## HfV2Si6 (space group #21)
PET-OMat-S (machine-learned potential) results
min. optical phonon freq. at Γ (imag. as negative): 116.2 1/cm

## Sc2In2AlN5 (space group #12)
r2SCAN meta-GGA results
min. optical phonon freq. at Γ (imag. as negative): 116.3 1/cm
average lattice thermal conductivity at 300 K: 6.069 W/(m·K)
κl,avg (300 K, no isotope scattering): 6.071 W/(m·K)

## La6Te4SO (space group C2/m), at 2 GPa
PET-MAD-S 1.6 (machine-learned potential) results
min. optical phonon freq. at Γ (imag. as negative): 50.17 1/cm

## CaSWO6 (space group #143)
HSE06 hybrid DFT results
min. optical phonon freq. at Γ (imag. as negative): 117.6 1/cm